{"formula": "SrNb2Cu2", "sg": "I4/mmm", "xc": "r²SCAN+SOC", "volume per atom [Å3/atom]": 20}
{"formula": "AlIn2P2Sb", "sg": "P-3m1, #164", "xc": "MS0", "volume per atom [Å3/atom]": 21}
{"formula": "TeAsCl", "sg": "P63mc", "xc": "HSE06+D3", "volume per atom [Å3/atom]": 27}
{"formula": "LaNiAl3", "sg": "I4mm", "xc": "optB88-vdW", "volume per atom [Å3/atom]": 19}